Calculated properties

crystal & space group & system & functional & result \\
\hline
TaVMoC2 & R3m & - & TASK & density of states within about 0.4 eV of the Fermi energy 0.546 states/eV per atom \\
TaCu3Zn2 & P4/mmm, No. 123 & substitutional Ti impurity at the Ta site, 1 in 4 & GGA-PBEsol & density of states within about 0.4 eV of the Fermi energy 0.449 states/eV per atom \\
W3CoB3 & Cmcm, No. 63 & neutral missing B atom (9-fold site), 42-atom cell & HSE & density of states within about 0.4 eV of the Fermi energy 0.336 states/eV per atom \\
TiPt12In3 & P4/mmm, No. 123 & - & r2SCAN+rVV10 & density of states within about 0.4 eV of the Fermi energy 0.564 states/eV per atom \\
Au4In4Sn3Bi & Pm, No. 6 & - & GGA-PBEsol & density of states within about 0.4 eV of the Fermi energy 0.426 states/eV per atom; polycrystalline shear modulus in the Voigt-Reuss-Hill approximation 11.98 GPa; Young's modulus (Voigt–Reuss–Hill average) 33.77 GPa; maximum phonon frequency at Γ (simulation cell) 152.8 cm-1; alloy formation enthalpy from the R-3m parent compounds AuInBi and AuInSn 1.961 meV atom⁻¹; ν (Hill average) 0.410 \\
Ti6Ir5 & Cmmm, No. 65 & - & HLE17 & density of states within about 0.4 eV of the Fermi energy 1.144 states/eV per atom \\
Ti3Nb3C2N4 & Pm & neutral C vacancy (next to 4 Nb and 2 Ti), 24-atom cell & GGA-PBEsol & density of states within about 0.4 eV of the Fermi energy 0.402 states/eV per atom \\
Na2MgIrO4 & P2/m & Cl substituting for O (6-fold site), 1 in 16 & HSE & density of states within about 0.4 eV of the Fermi energy 0.006 states/eV per atom; total spin magnetic moment of the cell 3 μ_B; highest spin magnetic moment among all atomic sites 0.601 μ_B \\
Mg2Pt3Ga2 & R-3m, No. 166 & substitutional Al impurity at the Ga site, 1 in 14 & HSE & density of states within about 0.4 eV of the Fermi energy 0.197 states/eV per atom \\
Sr3In7Ga4 & P-1 & - & HSE & density of states within about 0.4 eV of the Fermi energy 0.302 states/eV per atom \\
TaNbN2 & P-62m & neutral N vacancy, 36-atom cell & r²SCAN & density of states within about 0.4 eV of the Fermi energy 0.215 states/eV per atom \\
SrMg4La5 & P4/mmm & - & HSE & density of states within about 0.4 eV of the Fermi energy 0.915 states/eV per atom \\